First-principles data

| Compound | Space group | Method | Atomic volume [Å³/atom] |
|---|---|---|---|
| AsBi₂Lu₄P | P2/m | r2SCAN | 26 |
| Hf₃N₄Zr | P4/mmm | SCAN | 12 |
| AuCaSbSr | I4̄m2 | PBEsol | 27 |
| HfZrNi4Al2 | P-6m2 | BLYP | 15 |